DFT results

Ca2MnPt4Ga3 (P-4m2, no. 115), neutral calcium on the platinum site (site 2 of 3), pure-element reservoirs, 30-atom supercell / r2SCAN / defect formation energy 2.24 eV
InAl5N4As2 (R3, no. 146), zinc incorporated on the aluminum sublattice (site 2 of 3), 1 out of 10 / r2SCAN (remark: doubtful) / net spin moment of the cell 0.250 μB / largest spin moment on one atom 0.055 μB